DFT results

| Crystal | Space group | Theory | DOS within ~0.4 eV of EF [states/eV per atom] |
|---|---|---|---|
| monoclinic Rb4CaCdSn2 | C2/m, #12 | WC | 0.445 |